DFT results

According to HISS, V_Ge near the interface of HfO2/SiO2 on Si0.75Ge0.25(001) strained to Si (3.1 Å deep in Si0.75Ge0.25, measured from interface 4 (lower (001) face of Si0.75Ge0.25 against SiO2), 2 Ge + 2 Si neighbours) (remark: one site in one model; shallow levels aren't counted) has a q(EF = E_VBM), Si0.75Ge0.25 of 1 e and an equilibrium charge state with EF at the conduction band edge of Si0.75Ge0.25 of -2 e.
According to r2SCAN, a germanium vacancy close to the interface between SiO2 and Si0.75Ge0.25(110) strained to the Si lattice constant (in Si0.75Ge0.25, 4.6 Å from interface 2, bonded to 4 Si atoms) (remark: one site in one model; shallow levels aren't counted; the defect moves or rebonds away from this site) has a q(EF = E_VBM), Si0.75Ge0.25 of 1 e and an equilibrium charge state with EF at the conduction band edge of Si0.75Ge0.25 of -2 e.